{"compound": "BaMgAgZn2", "space_group": "Imm2", "method": "DFT (r2SCAN)", "ρλ figure of merit along the worst transport axis [×10⁻¹⁶ Ω m²]": 17.0}